{"compound": "reaction Cu(hfac)(cod)* → Cu(cyclo[CCH2CH2CHCHCH2CH2CH])(hfac)* + H* on Al-terminated θ-CuAl2(001)", "system": "cod: 1,5-cyclooctadiene, hfac: hexafluoroacetylacetonate", "method": "optB88-vdW//rev-vdW-DF2", "remark": "this method puts whole depositions too far uphill; a bond is so stretched that an adsorbate may be little more than its pieces; the surface itself rearranges", "energy of reaction with all species adsorbed separately [eV]": -0.38}
{"compound": "bare (111) surface of Cu2O", "system": "etch step SOCl2(g) → Cl (on 1 Cu) + SOCl (on 3 Cu), with the surface's Cu-Cu and Cu-Cu formed, and Cu-Cu, Cu-Cu, Cu-Cu and Cu-Cu parted (SOCl2 breaking its S-Cl bond), 1.24 nm² surface cell", "method": "rev-vdW-DF2//r2SCAN+rVV10", "remark": "not checked against measurements; the surface is metastable, as it has a lower form", "relative energy of the product (separated reactants = 0) [eV]": -2.02}
{"compound": "the reaction N2O* → N2* + O* on Ru(0001) precovered with 2.9 CH2CHCH2 per nm²", "system": "1.02 nm² cell", "method": "r2SCAN+rVV10//rev-vdW-DF2", "remark": "not checked against measurements", "energy of reaction with all species adsorbed separately [eV]": -2.64}
{"compound": "SiH2F(ads) → SiH2(ads) + F(ads) on the Pt(111) surface", "method": "RPBE//rev-vdW-DF2", "remark": "not checked against measurements", "energy of reaction with all species adsorbed separately [eV]": 1.47}
{"compound": "formation of HCO* and H* from HCHO* on the Ir(111) slab with Cp preadsorbed at a surface density of 1.9 nm⁻²", "system": "surface cell area 1.61 nm²", "method": "optB88-vdW//rev-vdW-DF2", "remark": "not checked against measurements; the layer has a lower arrangement that the search missed", "energy of reaction with all species adsorbed separately [eV]": -0.55}
{"compound": "Si3H8(ads) → SiH3SiHSiH3(ads) + H(ads) on Si-terminated IrSi(011), axes b < a < c, at an Si precoverage of 7.6 nm⁻²", "system": "surface cell area 1.57 nm²", "method": "optB88-vdW//rev-vdW-DF2", "remark": "not checked against measurements", "energy of reaction with all species adsorbed separately [eV]": -1.14}
{"compound": "hydroxylated hexagonal La2O3(0001), with 10.0 OH per nm²", "system": "reaction O-H* + O-La(OH)2* → (O)2La(OH)* + H2O (condensation; following O-H* + LaCp3 → O-La(C5H5)2* + CpH and then O-La(C5H5)2* + H2O → O-La(C5H5)(OH)* + CpH and then O-La(C5H5)(OH)* + H2O → O-La(OH)2* + CpH; the grafted La is bonded to one O and two OH of the surface), 1.20 nm² cell", "method": "RPBE//r2SCAN+rVV10", "remark": "not checked against measurements", "overall reaction energy, products separated [eV]": 0.96, "reaction energy to separated products at the most favourable site found [eV]": 0.54, "ΔE_r to the adsorbed product state, prior to desorption [eV]": 0.51, "desorption energy E_des (gaseous product) [eV]": 0.45}
{"compound": "(0001) LaF3 surface", "system": "ligand transfer F* + Al(CH3)3 → CH3* + AlF(CH3)2, which hands CH3 to a top La atom (originally bonded to 9 F; already with 1 CH3 in place of as many F), 1.33 nm² surface cell", "method": "rev-vdW-DF2//r2SCAN+rVV10", "remark": "not checked against measurements; the ligand ends on another atom", "reaction energy ΔE = E(separated products) − E(separated reactants) [eV]": 0.80, "desorption energy of the product molecule [eV]": 0.77}